r²SCAN gives Pb2Ti2O5 in P4/mmm an elastic stiffness c33 of 95.58 GPa, an elastic stiffness c44 of 37.38 GPa, a ν (Hill average) of 0.293, a polycrystalline longitudinal sound velocity of 4.856 km/s, a polycrystalline shear wave velocity of 2.629 km/s and a Debye temperature from elastic constants of 363.3 K.

GGA-PBEsol predicts that Co3FeSi2 in C2/m has a magnetic moment of 0.7 μB per atom.

SCAN+rVV10 gives AsCa4ClSe2 in I4/mmm a formation energy from the elements of -2.1 eV atom⁻¹.

r²SCAN gives MgPt4Sc5 in P4/mmm an electronic density of states near the Fermi level (within about 0.2 eV) of 0.566 states/eV per atom.

rVV10 gives C26H8Br2F14N2O4 in P-1 (at a pressure of 0.5 GPa) (remark: doubtful) a directionally averaged hole effective mass (harmonic mean) of 4.728 mₑ.

MACE-MPA-0 (machine-learned potential) predicts that Nb2Co3Al3 in P4mm has a formation energy from the elements of -0.3 eV atom⁻¹.

r²SCAN predicts that rock-salt GaTe in Fm-3m (uniaxial strain ε = -0.5% along [110]) has a density of 6.524 g/cm³, a ⟨d_NN⟩ of 2.925 Å, a distance from gallium to the closest atom in its first coordination shell of 2.925 Å, a longest Ga–neighbour distance in the first coordination sphere of 2.935 Å and a mean transverse strain ε_trans of 0.158 %. When unstrained GaTe (monoclinic, C2/m) is measured, the density is 5.44 g/cm³.

MACE-MPA-0 (machine-learned potential) predicts that Au3Ca2In2Pd in P3m1 (-1% isotropic strain within the (0001) plane) has an atomic volume of 22 Å3/atom.

r²SCAN gives BaMg2O7Si2 in C2/c (uniaxial strain ε = -1% along [100]) a static dielectric constant ε_0 of 9.

rVV10 predicts that C6H3I2NSe3 in P-1 has an atomic volume of 18 Å3/atom.

HSE06+D3(BJ) predicts that Ti2Se3Te in P-6m2 (-2.4% uniaxial strain along [0001]) has a calculated VBM–CBM gap of 0.0 eV.

HSE06@PBE gives Cd3Mg2S6Zn in P2/m a calculated smallest direct gap of 1.866 eV.

HISS predicts that H3KPt in P63/mmc has a calculated VBM–CBM gap of 0.0 eV.

HSE predicts that hexagonal Laves phase Cr2Ta has a calculated VBM–CBM gap of 0.0 eV.

HSE predicts that GaRuV in P63/mmc has an elastic stiffness c33 of 463.1 GPa, an elastic stiffness c44 of 17.03 GPa and a ν (Hill average) of 0.387.

MACE-MPA-0 (machine-learned potential) predicts that FeCu4S5 in I-4 has a Voigt–Reuss–Hill shear modulus of 20.64 GPa, an isotropic Young's modulus in the Voigt–Reuss–Hill (VRH) scheme of 56.67 GPa, an elastic stiffness c11 of 96.65 GPa, an elastic stiffness c12 of 60.20 GPa, an elastic stiffness c13 of 66.61 GPa and an elastic stiffness c33 of 89.60 GPa.

GGA-PBEsol predicts that Cd2Fe3Ti in P4/mmm has an electronic density of states near the Fermi level (within about 0.2 eV) of 0.913 states/eV per atom, a spin polarization near E_F of -49.17 % and a maximum atom-resolved spin moment of 2.589 μB.

r²SCAN predicts that GaHf6NSc in F-43m has a density of 11.51 g/cm³, a ⟨d_NN⟩ of 2.440 Å, a lattice parameter along the a axis of 8.846 Å and an average Sc-site bond length (12 nearest neighbors) of 3.128 Å.

GGA-PBEsol predicts that CrTe2 in Pnnm (+1% biaxial strain in the (001) plane) (remark: not the ground state) has a longest Cr–neighbour distance in the first coordination sphere of 2.645 Å and a strain perpendicular to the (001) plane of -0.870 %.

BEEF-vdW gives ILaO4Y2 in P4/mmm (remark: doubtful) a directionally averaged hole effective mass (harmonic mean) of 1.446 mₑ.

BEEF-vdW predicts that skippenite (Bi2Se2Te) in R-3m has a directionally averaged hole effective mass (harmonic mean) of 0.901 mₑ and a median optical transition energy E_med of 2.298 eV.

HSE predicts that Ge4LuTiZr4 in P4/m has an atomic volume of 19 Å3/atom.

HSE06+D3(BJ) gives Bi2Se6Sr3 in R-3m (uniaxial strain ε = -1.2% along [1-100]) a calculated smallest direct gap of 1.301 eV.

MACE-MPA-0 (machine-learned potential) gives WAl2 in I4/mmm an atomic volume of 15 Å3/atom.